Simulation summary

Within GGA-PBEsol, Zr2Ti2CN3 in R-3m, #166 (+1.5% biaxial strain parallel to (0001), zero out-of-plane strain) is found to have a density of electronic states g(E) within roughly 0.2 eV on either side of the Fermi level of 0.343 states/eV per atom, a strain energy per atom of 8.809 meV/atom and a mean in-plane normal stress in the tension-positive convention of 8.709 GPa.